DFT results

Within GGA-PBEsol, La3O (P6322) is found to have an incompressibility of 50 GPa.